At the HISS level, a vacant In site near the interface of Al2O3 with In-terminated InP(001) (interface 1 (Al2O3 on the upper cation-terminated (001) face of InP), 1.2 Å into InP, bonded to 2 O + 2 P) (remark: one site in one model; the defect moves or rebonds away from this site; includes a wider rearrangement of the stack; not converged with the cell's size; a charge may be bound only by the small cell; the same calculation in HSE06 missed its lab check) shows a thermodynamic charge transition level ε(+3/+1) referenced to the InP valence band maximum of 0.69 eV.